DFT results

With r2SCAN with HSE06 band edges, we obtain for an oxygen monovacancy in bismuth magnesium vanadium oxide BiMgVO5 (P21/c) (on the 4e position, fractional coordinates 0.24, 0.03, 0.98) (remark: further charges may be stable) an E(+2/0) - E_VBM of 2.70 eV and an E_CBM - E(+2/0) of 1.70 eV.

With r2SCAN+rVV10, we obtain for Te (R-3m) a theoretical spin-orbit-corrected direct band-gap energy of 0.07 eV. When Te (hexagonal, P3121) is measured, the band gap is 0.33 eV.

With r2SCAN+rVV10, we obtain for the (100) face of SnGeO3 (P21/c) (top layer O, then Ge, from the bulk band edges) an E_vac − E_CBM of 3.88 eV.

Calculations on the (100) face of Sc-Nb-Co-Bi compound ScNbCo2Bi2 (Pmn21) (top layer ScNbCo2Bi2, then ScNbCo2Bi2) with r2SCAN yield an empty surface state depth below EC of 0.62 eV and a scalar surface stress ½ Tr f (positive if tensile) of 1.5 N/m.

Calculations on cobalt at the aluminum position in barium aluminum arsenide Ba3Al3As5 (R-3c) (on the 18e position, fractional coordinates 0.27, 0, 0.25) with r2SCAN+rVV10 with HSE06 band edges yield an acceptor ionization energy (0/-1) of 0.51 eV, an E_CBM - E(0/-1) of 1.44 eV, an E(-1/-2) - E_VBM of 1.31 eV and an E_CBM - E(-1/-2) of 0.63 eV.

With r2SCAN, we obtain for the (10-1) face of LaAsO3 (P21/m) (top layer As, then 2 O) a theoretical surface band gap of 3.18 eV.

With PBE0, we obtain for the carbon–carbon complex (C_O–C_O) in α-quartz silicon(IV) oxide (P3221) (remark: C_O–C_O(-2) has rearranged away from the named sites) a binding energy Eb (C_O (q = -1) + C_O (q = -1) ⇌ (C_O–C_O) (q = -2), positive means attraction) of 1.75 eV.

Calculations on the (010) face of Al2Ge2O7 (P21/c) (top layer 2 O, then Al) with r2SCAN yield a theoretical surface band gap of 3.95 eV.

With r2SCAN+rVV10 with HSE06 band edges, we obtain for Nb on Hf's site in HfI4 (C2/c) (remark: further charges may be stable) a no. of unpaired electrons for defect charge +1 of 0.00, a no. of unpaired electrons for defect charge 0 of 1 and a no. of unpaired electrons for defect charge -1 of 2.

Calculations on the (001) face of OsSbS (P21/c) (top layer Sb, then S) with r2SCAN yield a surface formation energy of 1.33 J/m^2.

With r2SCAN+rVV10, we obtain for the (100) face of Si2Se3S (Cm) (top layer Se, then S, from the bulk band edges) an ionization potential of 6.11 eV.

With r2SCAN, we obtain for P at infinite dilution in hexagonal tantalum heminitride (P-31m) (remark: it replaces N) a solution energy at the solubility limit of 2.67 eV and a ΔV of 12.1 Å³ per solute atom.

With r2SCAN+rVV10 with HSE06 band edges, we obtain for a sulfur monovacancy in As2SeS2 (P21/c) (on the 4e position, fractional coordinates 0.37, 0.63, 0.38) (remark: further charges may be stable) a free-to-bound emission linewidth at 300 K (electron capture in charge state +2) of 0.29 eV.

Calculations on the (10-1) face of GaP2O6F (C2/c) (top layer PO, then GaO4F, from the bulk band edges) with HSE06 yield an ionization potential of 11.27 eV.

Calculations on an oxygen monovacancy in pyrope garnet Mg3Al2Si3O12 with HSE06 (remark: further charges may be stable) yield an E(+2/0) - E_VBM of 3.90 eV and an E_CBM - E(+2/0) of 3.16 eV.

With r2SCAN+rVV10, we obtain for the (11-1) face of CuGaTeSe (Cc) (top layer Cu, then Se, from the bulk band edges) an E_vac − E_CBM of 4.18 eV.

With HSE06, we obtain for the (111) face of strontium molybdenum nitride Sr5Mo2N7 (P-1) (top layer Sr, then Sr and N, from the bulk band edges) (remark: The ionisation energy lies outside the usual range, so it may be wrong) an E_vac − E_CBM of -0.12 eV.

With r2SCAN+rVV10, we obtain for the (001) face of lead tin telluride Pb3SnTe4 (P4/mmm) (top layer PbTe, then PbTe and SnTe, from the bulk band edges) an E_vac − E_CBM of 3.74 eV.

Calculations on the (001) surface of Cs2DyCl5 (Pnma) (ending in Cs over Cl and 2 Cl) with r2SCAN+rVV10 yield a surface formation energy of 0.17 J/m^2.

Calculations on the (101) face of Ca-Pt-Ag compound Ca2Pt2Ag (Immm) (top layer a half layer of Ag, then Ca) with r2SCAN yield a surface formation energy of 1.03 J/m^2.

Calculations on calcium at the dysprosium position in DyPS4 (I41/acd) (at (0, 0.25, 0.38) on Wyckoff site 8a, growth optimized to form this defect) with r2SCAN with HSE06 band edges (remark: further charges may be stable) yield a defect formation energy at mid-gap of -0.13 eV.

Calculations on In migration by the vacancy mechanism in GaN (P63mc) (wurtzite, on Ga's site, paired with a vacancy of Ga, charge -3) with HSE06 yield an Em in the (0 0 1) plane of 2.20 eV and a highest transition-state energy among solute hops of 1.43 eV.

With r2SCAN with HSE06 band edges, we obtain for a gallium monovacancy in gallium aluminum phosphide GaAl3P4 (P-43m) (at the chemical potential limit most favorable to the defect) (remark: further charges may be stable) a defect formation energy of the +3 charge state for EF at the valence band edge of 1.43 eV, a defect formation energy of the +2 charge state for EF at the valence band edge of 2.18 eV, a defect formation energy of the +1 charge state for EF at the valence band edge of 2.78 eV, a defect formation energy of the 0 charge state for EF at the valence band edge of 3.93 eV, a defect formation energy of the -1 charge state for EF at the valence band edge of 4.79 eV and a defect formation energy of the -2 charge state for EF at the valence band edge of 6.14 eV.

Calculations on interstitial Mo in Mg2Mo3O8 (P63mc) with r2SCAN with HSE06 band edges (remark: further charges may be stable) yield a no. of unpaired electrons for defect charge +5 of 1, a no. of unpaired electrons for defect charge +4 of 2, a no. of unpaired electrons for defect charge +3 of 3 and a no. of unpaired electrons for defect charge +2 of 0.00.